{"formula": "TiAuZn₂", "sg": "F4̄3m, #216", "xc": "r2SCAN", "electronic density of states N(EF) with SO coupling [per eV per atom]": 0.45}